At the r2SCAN level, Ca3N2Sn3Sr4 [Cmmm, orthorhombic] shows a volume-normalized absorption cross section of a small nanosphere in water (400–700 nm) of 14 μm²/μm³ and a volume-normalized absorption cross section of a small nanosphere in water (700–1350 nm) of 4.3 μm²/μm³. At the r2SCAN level, Fe4MnTa5 [P4/mmm, tetragonal] shows a volume-normalized absorption cross section of a small nanosphere in water (400–700 nm) of 9.4 μm²/μm³ and a volume-normalized absorption cross section of a small nanosphere in water (700–1350 nm) of 4.5 μm²/μm³. At the r2SCAN level, Sc5Au2Ga2 [Cmce] shows a volume-normalized absorption cross section of a small nanosphere in water (400–700 nm) of 23 μm²/μm³ and a volume-normalized absorption cross section of a small nanosphere in water (700–1350 nm) of 5.5 μm²/μm³. At the r2SCAN level, MgRhSn [F-43m, cubic] shows a volume-normalized absorption cross section of a small nanosphere in water (400–700 nm) of 28 μm²/μm³ and a volume-normalized absorption cross section of a small nanosphere in water (700–1350 nm) of 3.7 μm²/μm³.